r²SCAN+rVV10 run on monoclinic Ge4SSeTe2 [Pm], biaxial ε_∥ = -0.8%, (001) plane finished: unit-cell edge length a = 4.602 Å, cell parameter along the b axis = 3.896 Å, lattice parameter c = 11.20 Å, ρ = 5.430 g cm⁻³, mean nearest-neighbour distance = 2.589 Å, minimum distance from Te to its nearest neighbors = 2.717 Å